Relaxed structures from a DFT study of the gas-phase ligand exchange BH(CH3)2 + BH3 → BH2CH3 + BH2CH3

They can include metastable forms and fragments. Learned potentials proposed many of the starting structures.

The products' complex (2 B, 2 C and 10 H atoms, singlet), relaxed in ωB97X-D3(BJ):
14
pbc="F F F"
C 2.17 -0.281 -0.151
H 2.208 0.045 -1.203
H 2.596 -1.296 -0.094
H 2.846 0.369 0.43
B -0.714 0.256 -0.466
H -0.508 0.585 -1.601
C -2.17 0.28 0.152
H -2.594 1.297 0.098
H -2.208 -0.048 1.202
H -2.847 -0.366 -0.431
B 0.714 -0.256 0.465
H -0.14 -0.924 -0.294
H 0.507 -0.585 1.601
H 0.14 0.924 0.292

The reactants' complex (2 B, 2 C and 10 H atoms, singlet), relaxed in ωB97X-D3(BJ):
14
pbc="F F F"
C 1.396 0.525 0.618
H 2.096 0.861 -0.162
H 1.232 1.365 1.313
H 1.894 -0.266 1.204
B 0.01 -0.001 0.06
H 0.223 -0.907 -0.933
C -1.121 -0.526 1.037
H -2.035 -0.862 0.526
H -0.74 -1.367 1.641
H -1.401 0.264 1.753
B -0.283 0.001 -1.699
H -0.514 0.908 -0.809
H -1.332 -0.396 -2.115
H 0.573 0.4 -2.432
